Simulation summary

Compound; Space group; System; Theory; Remark; Result
hydroxylated monoclinic HfO2(-111), with 2.3 terminal OH and 2.3 bridging OH per nm²; -; "O atom (in C3H8AlO2; bonded to H and Al) of the adsorbed product of the step O-AlMe(OiPr)* + H2O → O-Al(OH)(OiPr)* + CH4 (earlier: AlMe2(OiPr) monomer binds at O-H and loses Me as CH4), coverage 0.76 per nm²"; r²SCAN on r²SCAN+rVV10 geometries; the product may have lower forms; "Bader charge of O (ground state) -1.47 e; Bader charge of O (with the core hole, counting its charge) -0.81 e; adsorbate's gain of Bader electrons with the core hole (which overstates the charge transfer) 0.12"
gaseous TiHCl; -; name: chlorohydridotitanium; G0W0@ωB97X-D3(BJ)//ωB97X-D3(BJ); not checked against measurements; "binding energy of occupied level 7 (counted from the highest, with levels of like energy grouped) 12.6 eV; binding energy of occupied level 8 (counted from the highest, with levels of like energy grouped) 23.9 eV"
α-cristobalite SiO2(101) with 4.9 single silanols per nm²; -; band of the In-O stretch of O bonded to Hf and In (one mode per cell) at the reacting site after the step Hf-O-H* + InMe3 → Hf-O-InMe2* + CH4 (earlier: HfCl4 binds at O-H and loses Cl as HCl, then H2O replaces the grafted group's Cl with OH, releasing HCl (three times)), 1.6 nm² cell; rev-vdW-DF2; "such values missed their lab check in r2SCAN+rVV10; the product may have lower forms; less sure, as it couples to atoms that were held"; harmonic wavenumber 431 cm-1
CuAu-ordered GaAlAs2; P-4m2; interstitial Fe, an ordered alloy; DFT-r2SCAN; -; "Bader charge of the Fe atom (defect charge +2) 0.67 e; Bader charge of the Fe atom (defect charge +1) 0.40 e; Bader charge of the Fe atom (defect charge 0) 0.14 e"
amorphous In-Ga-Zn oxide (In:Ga:Zn = 2:1:2); -; O atom (neighbours Ga at 1.97 Å (which has 5 O), In at 2.13 Å (7 O), In at 2.17 Å (5 O), Zn at 2.40 Å (5 O)), defect-free, quenched sample 5, 1 eV broadening, energy scale calibrated to ZnO's measured peak; r²SCAN with a full core hole; "such values missed their lab check; a learned potential made the glass"; "onset of the O K-edge absorption (where the cross-section reaches 0.25 Mb) 531.49 eV; centroid of the O K-edge absorption (over 528 to 548 eV) 538.39 eV; peak energy of the O K-edge absorption (1st of 2 peaks) 533.0 eV; peak energy of the O K-edge absorption (2nd of 2 peaks) 539.5 eV"
CoH(PF3)3(ads) → Co(PF3)3(ads) + H(ads) on the Co(0001) surface; -; -; RPBE//rev-vdW-DF2; -; activation barrier from the adsorbed reactant 0.27 eV
TiTaN2; I41/amd; F migration by the interstitial mechanism, in the fastest direction, nearly isotropic, under 1 bar of F2, as if the solution stayed dilute and no compound formed; PBEsol + harmonic transition-state theory on rescaled r²SCAN geometries and vibrations; "not checked against measurements; the real crystal is probably full of vacancies, unlike this ideal one"; "log10 of the permeability in atoms/(m s) (100 °C) -23.1; log10 of the permeability in atoms/(m s) (400 °C) -4.7; log10 of the permeability in atoms/(m s) (800 °C) 3.9"
Mg adatom on bare AlN(10-10); -; -; r²SCAN+rVV10; this method missed its lab check on barriers; "hopping diffusion barrier in the easiest direction 0.178 eV; hopping diffusion barrier in the second easiest direction 0.959 eV"
amorphous phase of In-Ga-Zn-O with 1:2:1 cation stoichiometry; -; "O atom (bonded to 2 In and 2 Zn; 3.95 Å from the defect) at an O vacancy (charge 0; the missing O was bonded to 1 In and 3 Ga; nearest metals Ga at 1.4 Å, In at 2.0 Å, Ga at 2.3 Å, Ga at 2.6 Å and Ga at 3.5 Å)"; LAK on r²SCAN geometries; "such values missed their lab check; a learned potential made the glass"; quadrupole coupling C_Q of ¹⁷O -1.94 MHz
Mo; Im-3m; Sb migration by the vacancy mechanism, on Mo's site, paired with a vacancy of Mo; DFT-r2SCAN; not checked against measurements; "migration barrier (in all three dimensions) 1.87 eV; top of the highest hop in which the guest moves (above the lowest guest-vacancy pair) 0.65 eV; solute-vacancy binding energy (positive if they attract) 0.73 eV"
anatase TiO2 with 2 W for Ti and 1 Ti vacancy in 16 formula units; -; lowest arrangement found, stress-free, space group C2, the ideal anatase cell's axes a ≤ b; r²SCAN+rVV10; not checked against measurements; "lattice constant a 3.798 Å; lattice constant b 3.798 Å; lattice constant c 9.426 Å; volume per formula unit 33.99 Å³; largest deviation of a cell angle from 90° 0.3 degrees"
acid hydrolysis of the Si–O bond in SiF3-OGa(OH)2(H2O) (gallium silicate cluster model) with H3O⁺ in aqueous solution; -; 3 additional explicit water molecules, 1 M etchant, associative mechanism; LC-ωPBE-D3(BJ)/SMD//B3LYP-D4; "this method missed its lab check; includes the metal's uptake of water; the metal may hold too few waters; forms with a further bridge, which can be much lower, were left out"; "Gibbs energy of the reactant complex relative to the separated reactants (25 °C) -10.6 kJ/mol; Gibbs energy of the first transition state relative to the separated reactants (Si-O forms, 25 °C) 24.6 kJ/mol; Gibbs energy of the first intermediate relative to the separated reactants (adduct, 25 °C) 12.6 kJ/mol; Gibbs energy of the second intermediate relative to the separated reactants (adduct, 25 °C) -2.0 kJ/mol; Gibbs energy of the third transition state relative to the separated reactants (2 H transfers, 25 °C) 20.6 kJ/mol; Gibbs energy of the third intermediate relative to the separated reactants (adduct, 25 °C) 3.6 kJ/mol"